Calculated properties

With DFT (r2SCAN), we obtain for Zr2Ni4GaAl in P-3m1 a bulk modulus B0 of 163 GPa.
Calculations on AuScS2 in R-3m, #166 with DFT (r2SCAN) yield a bulk modulus B0 of 71 GPa.